{"formula": "BaSm₂Se₄", "sg": "Pnma, no. 62", "xc": "r2SCAN+rVV10", "mean Bader basin volume (Ba) [Å³]": 27.0, "mean Bader basin volume (Sm) [Å³]": 18.7, "mean Bader basin volume (Se) [Å³]": 36.0}
{"formula": "Ba₂MgAsP", "sg": "Cmc2₁, no. 36", "xc": "r2SCAN+rVV10", "mean Bader basin volume (Ba) [Å³]": 29.5, "mean Bader basin volume (Mg) [Å³]": 7.6, "mean Bader basin volume (As) [Å³]": 48.8, "mean Bader basin volume (P) [Å³]": 40.5}
{"formula": "Cs₂RbHgCl₅", "sg": "Cmc2₁, no. 36", "xc": "r2SCAN+rVV10", "mean Bader basin volume (Cs) [Å³]": 37.7, "mean Bader basin volume (Rb) [Å³]": 28.9, "mean Bader basin volume (Hg) [Å³]": 22.1, "mean Bader basin volume (Cl) [Å³]": 34.6}
{"formula": "Hf2GeC", "sg": "P63/mmc", "xc": "r2SCAN", "mean Bader basin volume (Hf) [Å³]": 13.1, "mean Bader basin volume (Ge) [Å³]": 23.2, "mean Bader basin volume (C) [Å³]": 13.9}
{"formula": "KScGeSe₃", "sg": "P2₁/m, no. 11", "xc": "r2SCAN+rVV10", "mean Bader basin volume (K) [Å³]": 21.5, "mean Bader basin volume (Sc) [Å³]": 10.7, "mean Bader basin volume (Ge) [Å³]": 18.7, "mean Bader basin volume (Se) [Å³]": 35.4}
{"formula": "Ba4GdPd3O12", "sg": "C2/m", "xc": "r2SCAN", "mean Bader basin volume (Ba) [Å³]": 23.3, "mean Bader basin volume (Gd) [Å³]": 13.5, "mean Bader basin volume (Pd) [Å³]": 10.6, "mean Bader basin volume (O) [Å³]": 13.3}
{"formula": "Nb₂MoRu", "sg": "P4/mmm, no. 123", "xc": "r2SCAN", "mean Bader basin volume (Nb) [Å³]": 14.1, "mean Bader basin volume (Mo) [Å³]": 17.6, "mean Bader basin volume (Ru) [Å³]": 19.2}
{"formula": "Hf₄In₂CN", "sg": "P-3m1, no. 164", "xc": "r2SCAN", "mean Bader basin volume (Hf) [Å³]": 14.4, "mean Bader basin volume (In) [Å³]": 26.7, "mean Bader basin volume (C) [Å³]": 13.9, "mean Bader basin volume (N) [Å³]": 12.3}
{"formula": "AlB2-type MnB2", "sg": "P6/mmm", "xc": "r2SCAN", "mean Bader basin volume (Mn) [Å³]": 8.4, "mean Bader basin volume (B) [Å³]": 7.6}
{"formula": "ZnBeS₂", "sg": "Cm, no. 8", "xc": "r2SCAN", "mean Bader basin volume (Zn) [Å³]": 12.6, "mean Bader basin volume (Be) [Å³]": 2.1, "mean Bader basin volume (S) [Å³]": 26.3}
{"formula": "Na₄FeO₃", "sg": "Cc, no. 9", "xc": "r2SCAN+U", "mean Bader basin volume (Na) [Å³]": 9.4, "mean Bader basin volume (Fe) [Å³]": 18.5, "mean Bader basin volume (O) [Å³]": 20.6}
{"formula": "stannite CZGS", "xc": "r2SCAN", "mean Bader basin volume (Cu) [Å³]": 13.6, "mean Bader basin volume (Zn) [Å³]": 13.1, "mean Bader basin volume (Ge) [Å³]": 13.3, "mean Bader basin volume (S) [Å³]": 23.6}
{"formula": "Cs3B6H12S4Br", "sg": "P63mc", "xc": "r2SCAN", "mean Bader basin volume (Cs) [Å³]": 38.3, "mean Bader basin volume (B) [Å³]": 3.4, "mean Bader basin volume (H) [Å³]": 10.8, "mean Bader basin volume (S) [Å³]": 25.9, "mean Bader basin volume (Br) [Å³]": 44.9}
{"formula": "NbMo2", "sg": "I4/mmm", "xc": "r2SCAN", "mean Bader basin volume (Nb) [Å³]": 14.9, "mean Bader basin volume (Mo) [Å³]": 17.1}
{"formula": "Cd2CP2O6Cl2·5H2O", "sg": "P-1", "xc": "r2SCAN+rVV10", "mean Bader basin volume (Cd) [Å³]": 14.9, "mean Bader basin volume (H) [Å³]": 1.8, "mean Bader basin volume (C) [Å³]": 9.3, "mean Bader basin volume (P) [Å³]": 3.4, "mean Bader basin volume (O) [Å³]": 16.8, "mean Bader basin volume (Cl) [Å³]": 26.5}
{"formula": "Ti₄InN", "sg": "Cmcm, no. 63", "xc": "r2SCAN", "mean Bader basin volume (Ti) [Å³]": 13.1, "mean Bader basin volume (In) [Å³]": 27.2, "mean Bader basin volume (N) [Å³]": 12.0}
{"formula": "MgAg₆Zn₅", "sg": "Immm, no. 71", "xc": "r2SCAN", "mean Bader basin volume (Mg) [Å³]": 5.8, "mean Bader basin volume (Ag) [Å³]": 19.3, "mean Bader basin volume (Zn) [Å³]": 13.7}
{"formula": "NdCoC₂", "sg": "Cc, no. 9", "xc": "r2SCAN", "mean Bader basin volume (Nd) [Å³]": 17.3, "mean Bader basin volume (Co) [Å³]": 12.8, "mean Bader basin volume (C) [Å³]": 10.8}
{"formula": "Fr(O₂)₄", "sg": "Immm, no. 71", "xc": "r2SCAN", "mean Bader basin volume (Fr) [Å³]": 40.1, "mean Bader basin volume (O) [Å³]": 13.8}
{"formula": "Ni2AuGe4", "sg": "R-3m", "xc": "r2SCAN", "mean Bader basin volume (Ni) [Å³]": 12.2, "mean Bader basin volume (Au) [Å³]": 22.0, "mean Bader basin volume (Ge) [Å³]": 16.1}
{"formula": "CrCo₂GaC", "sg": "P4/mmm, no. 123", "xc": "r2SCAN", "mean Bader basin volume (Cr) [Å³]": 9.8, "mean Bader basin volume (Co) [Å³]": 11.0, "mean Bader basin volume (Ga) [Å³]": 14.0, "mean Bader basin volume (C) [Å³]": 8.4}
{"formula": "Y₃Cu₃Ga₈", "sg": "Immm, no. 71", "xc": "r2SCAN", "mean Bader basin volume (Y) [Å³]": 15.7, "mean Bader basin volume (Cu) [Å³]": 15.1, "mean Bader basin volume (Ga) [Å³]": 18.8}
{"formula": "La₄Co₂Cu", "sg": "Cmcm, no. 63", "xc": "r2SCAN", "mean Bader basin volume (La) [Å³]": 26.7, "mean Bader basin volume (Co) [Å³]": 23.8, "mean Bader basin volume (Cu) [Å³]": 29.6}
{"formula": "Ba2HgAsP", "sg": "Cmc21", "xc": "r2SCAN+rVV10", "mean Bader basin volume (Ba) [Å³]": 28.9, "mean Bader basin volume (Hg) [Å³]": 27.3, "mean Bader basin volume (As) [Å³]": 36.0, "mean Bader basin volume (P) [Å³]": 34.8}
{"formula": "Zr₂ZnGa₂", "sg": "C2/m, no. 12", "xc": "r2SCAN", "mean Bader basin volume (Zr) [Å³]": 16.4, "mean Bader basin volume (Zn) [Å³]": 16.7, "mean Bader basin volume (Ga) [Å³]": 20.2}
{"formula": "CuPdSe₂", "sg": "Pmna, no. 53", "xc": "r2SCAN", "mean Bader basin volume (Cu) [Å³]": 15.3, "mean Bader basin volume (Pd) [Å³]": 21.7, "mean Bader basin volume (Se) [Å³]": 24.3}
{"formula": "Y₆Pt₂S", "sg": "P2₁/c, no. 14", "xc": "r2SCAN", "mean Bader basin volume (Y) [Å³]": 21.4, "mean Bader basin volume (Pt) [Å³]": 41.5, "mean Bader basin volume (S) [Å³]": 26.0}
{"formula": "MnCoAl₅", "sg": "P4/mmm, no. 123", "xc": "r2SCAN", "mean Bader basin volume (Mn) [Å³]": 14.9, "mean Bader basin volume (Co) [Å³]": 29.0, "mean Bader basin volume (Al) [Å³]": 11.8}
{"formula": "Hf₃NiAl₂C", "sg": "Fd-3m, no. 227", "xc": "r2SCAN", "mean Bader basin volume (Hf) [Å³]": 14.5, "mean Bader basin volume (Ni) [Å³]": 23.0, "mean Bader basin volume (Al) [Å³]": 13.3, "mean Bader basin volume (C) [Å³]": 14.1}
{"formula": "Ra₃MnTa₂O₉", "sg": "P-3m1, no. 164", "xc": "r2SCAN+U", "mean Bader basin volume (Ra) [Å³]": 24.1, "mean Bader basin volume (Mn) [Å³]": 10.0, "mean Bader basin volume (Ta) [Å³]": 9.1, "mean Bader basin volume (O) [Å³]": 13.2}
{"formula": "Cs₄CaMg₃F₁₂", "sg": "R-3m, no. 166", "xc": "r2SCAN", "mean Bader basin volume (Cs) [Å³]": 31.9, "mean Bader basin volume (Ca) [Å³]": 11.7, "mean Bader basin volume (Mg) [Å³]": 4.5, "mean Bader basin volume (F) [Å³]": 15.2}
{"formula": "C₁₅H₁₈N₄", "sg": "P-1, no. 2", "xc": "r2SCAN+rVV10", "mean Bader basin volume (C) [Å³]": 9.3, "mean Bader basin volume (H) [Å³]": 6.7, "mean Bader basin volume (N) [Å³]": 13.4}